Pd4S (P-421c), (100) surface, 7.6 Å film
functional: DFT (LDA)
E_vac − EF: 5.2 eV

PtPdTe4 (P21/c), (001) surface, 9.9 Å film
functional: HSE03
remark: doubtful: the step to a band edge, which was taken from another method's bands, may not hold here
E_vac − EF: 4.7 eV

HfZr2TaS8 (P2), sheet, 2 layers
functional: optB88-vdW
E_vac − EF: 5.6 eV

CsCl-type BeNi, (110) surface plane, film thickness 5.5 Å
functional: vdW-DF-cx
E_vac − EF: 5.1 eV

rock-salt hafnium nitride (No. 225), (001) surface plane, film thickness 13.5 Å
functional: DFT (LDA)
E_vac − EF: 2.6 eV
experiment: HfN (Fm-3m): work function = 3.7 eV

Au (gold), (111)-oriented film, thickness of about 7 Å, with substitution of the outermost Au by Pt
functional: revPBE
remark: doubtful
E_vac − EF: 5.8 eV

TiSi (titanium monosilicide), (100)-oriented film, thickness of about 10 Å, with substitution of the outermost Si by V
functional: DFT-PBEsol
E_vac − EF: 3.9 eV

iridium zinc silicide (Ir2ZnSi2) (No. 164), (0001) surface plane, film thickness 16.5 Å
functional: rev-vdW-DF2
E_vac − EF: 5.2 eV

TiTaN (Cmmm), (100) surface, 14.0 Å film
functional: DFT-PBE
E_vac − EF: 3.5 eV

Ti2CN (No. 59), (001) surface plane, film thickness 6.0 Å
functional: DFT-r2SCAN
E_vac − EF: 4.0 eV

vacancy-ordered double perovskite Cs2WCl6 (Fm-3m), (110) surface, 14.3 Å film
functional: DFT-PBEsol
E_vac − EF: 4.2 eV

CuO (P42/mmc), (101) surface, 7.6 Å film
functional: BLYP
E_vac − EF: 5.2 eV
experiment: CuO (C2/c): work function = 5.34 eV (photoemission)

hafnium titanium carbide (Hf2TiC3) (No. 65), (010) surface plane, film thickness 6.8 Å
functional: r2SCAN+rVV10
E_vac − EF: 4.2 eV

hexagonal molybdenum phosphide, (11-20) surface plane, film thickness 9.7 Å
functional: DFT-PBEsol
E_vac − EF: 4.6 eV

hafnium tantalum telluride (HfTaTe4) (No. 10), atomically thin sheet, N = 2 layers
functional: rev-vdW-DF2
E_vac − EF: 4.7 eV

ordered Zr0.5Ti0.5Si (No. 26), (010) surface plane, film thickness 5.1 Å
functional: DFT (LDA)
E_vac − EF: 3.9 eV